Computed values

We ran PBEsol on CaSrNF (R3m) and found that its electron effective mass m* is 0.35 m_e. When FrKTiCl₆ (F4̄3m) is calculated with HSE06 (remark: doubtful), the electron effective mass m* is 2.82 m_e. We ran WC on MgY₂SiO₆ (I4/m) and found that its electron effective mass m* is 0.64 m_e. We ran PBEsol on ZrGe₂C₃ (Imm2) and found that its electron effective mass m* is 0.35 m_e. When Ba₄Li₃AgSb₄ (Imm2) is calculated with r²SCAN (remark: doubtful), the electron effective mass m* is 0.31 m_e. We ran HSE06 on NaGaIn₂Br₆ (R3̄) and found that its electron effective mass m* is 0.78 m_e. We ran HISS on K₃RbCu₂Sb₂ (Pm) and found that its electron effective mass m* is 0.39 m_e. When KLiSn₂Br₆ (R3) is calculated with LDA, the electron effective mass m* is 0.67 m_e. We ran r²SCAN on Pb4O2F2IBr (Cmm2) and found that its electron effective mass m* is 0.34 m_e. We ran PBEsol on TlHCl₂ (R3̄m) and found that its electron effective mass m* is 0.61 m_e. When MgGa₂Se₄ (P4̄2m) is calculated with PBEsol+D3(BJ)-ATM, the electron effective mass m* is 0.16 m_e. When K₂ZrCl₂I₄ (C2/m) is calculated with PBEsol (remark: doubtful), the electron effective mass m* is 1.04 m_e. We ran HSE12s+SOC on In₃AlS₆ (R3) and found that its electron effective mass m* is 0.14 m_e. We ran mTASK on Sr3Bi2S4Te2 (R-3m) and found that its electron effective mass m* is 0.30 m_e. When BaSrAlTaO₆ (F4̄3m) is calculated with LDA, the electron effective mass m* is 0.76 m_e. We ran r²SCAN on Sc₂InYN₄ (C2/m) and found that its electron effective mass m* is 0.43 m_e. When TlInMo₂O₈ (P3̄m1) is calculated with LDA, the electron effective mass m* is 2.61 m_e. When NaAlS₂ (C2/c) is calculated with LDA (remark: doubtful: it relaxed to a cell whose proportions differ from the given one's by over 8%), the electron effective mass m* is 0.26 m_e. When SrSiP2 (I-42d) is calculated with HLE16 (remark: doubtful), the electron effective mass m* is 0.64 m_e. We ran rVV10 on vacancy-ordered double perovskite Cs₂ZrBr₆ (remark: doubtful) and found that its electron effective mass m* is 1.53 m_e. We ran LMBJ on NaLi₂Sb (Amm2) and found that its electron effective mass m* is 0.30 m_e. When Sr₂Y₂AgAuSe₆ (Amm2) is calculated with HISS, the electron effective mass m* is 0.68 m_e. When HfSnS₃Se (Pm) is calculated with MS0, the electron effective mass m* is 0.40 m_e. We ran HSE06 on B2Al2NP3 (C2) and found that its electron effective mass m* is 0.29 m_e. We ran r²SCAN on SrSnF₆ (R3̄m) and found that its electron effective mass m* is 0.59 m_e. When MgGe₂Zn₂O₅ (R3m) is calculated with LDA (remark: doubtful: the gap is so narrow that the bands may be inverted), the electron effective mass m* is 0.84 m_e. When MgZnGe₂P₄ (I4̄) is calculated with r²SCAN, the electron effective mass m* is 0.23 m_e. We ran r²SCAN on CsRbAgSb (P21/m) (remark: doubtful) and found that its electron effective mass m* is 0.45 m_e. When Ag₂ZnGeSe₃S (Cm) is calculated with r²SCAN, the electron effective mass m* is 0.09 m_e. When In₂Sn₂IBr₅ (Cm) is calculated with r²SCAN, the electron effective mass m* is 0.47 m_e. We ran PBEsol on ScIn₄N₅ (I4̄m2) (remark: doubtful: the gap is so narrow that the bands may be inverted) and found that its electron effective mass m* is 0.07 m_e. We ran WC on SnSiO4 (C2221) and found that its electron effective mass m* is 0.55 m_e.